Compound & Symmetry & Method & Mean electron effective mass [electron masses] \\
\hline
GeVMoO6 & Pc & r2SCAN+U & 3.80 \\